r2SCAN predicts that Ta at the Σ13 (431)[-111] symmetric tilt grain boundary in bcc Mo (substituting for Mo 2.3 Å from the boundary plane, one solute atom per 1.01 nm²) (remark: this method missed its lab check) has an impurity segregation energy with respect to the substitutional position in bulk Mo (negative = attractive) of 0.22 eV.